First-principles data

an O vacancy with 2 neighboring O replaced by 2 N, near the a-SiO2/a-InGaZnO4 interface (z = 1.6 Å into amorphous SiO2, with z = 0 at interface 1) was studied in r2SCAN (remark: one site in one model; includes a wider rearrangement of the stack; an unsure charge correction; the same calculation in HSE06 missed its lab check), where its transition level above valence band of amorphous InGaZnO4 (+4/+3) equals 0.39 eV.

Within HSE06, oxygen interstitial close to the amorphous Al2O3/amorphous InGaZnO4 interface (z = 5.0 Å into a-Al2O3 (z = 0 at interface 2), nearest bonded atoms 1 O at q = +2 and 3 Al at q = -2) (remark: one site in one model; a metastable level; the glass itself may hold the carrier; not converged with the cell's size; its depth differs with its charge; this method missed its lab check) is found to have a transition level above valence band of amorphous InGaZnO4 (+2/+1) of 0.95 eV, a transition level below conduction band of amorphous InGaZnO4 (+2/+1) of 1.67 eV, a transition level above valence band of amorphous Al2O3 (+2/+1) of 0.64 eV and a transition level below conduction band of amorphous Al2O3 (+2/+1) of 4.79 eV.

Within HISS, C_O near the a-HfO2/a-InGaZnO4 interface (z = 3.1 Å into amorphous InGaZnO4, with z = 0 at interface 1) (remark: one site in one model; one charge is only metastable; includes a wider rearrangement of the stack; its depth differs with its charge; the same calculation in HSE06 missed its lab check) is found to have a transition level above valence band of amorphous InGaZnO4 (+2/+1) of 6.59 eV.